Simulation summary

With r2SCAN meta-GGA, we obtain for Ge on Si's site next to P on Si's site in 4H-SiC (space group P63mc) (4H polytype, charge +1, on the Si site with 4 C at 1.89 to 1.90 Å and the Si site with 4 C at 1.88 to 1.89 Å) (remark: such values missed their lab check) a C 1s XPS binding energy shift from the pristine host (initial-state approximation, one atom 1.1 Å away from the defect center) of 1.30 eV, an initial-state C 1s core-level binding-energy shift relative to the perfect crystal, averaged over 2 atoms 2.4 Å from the defect center of 1.22 eV, an initial-state C 1s core-level binding-energy shift relative to the perfect crystal, averaged over 2 atoms 2.5 Å from the defect center of 0.48 eV, an initial-state Si 2p core-level binding-energy shift relative to the perfect crystal, averaged over 2 atoms 2.7 Å from the defect center of 0.45 eV, a C 1s XPS binding energy shift from the pristine host (initial-state approximation, one atom 3.2 Å away from the defect center) of 1.17 eV and a C 1s XPS binding energy shift from the pristine host (initial-state approximation, one atom 3.3 Å away from the defect center) of 0.50 eV.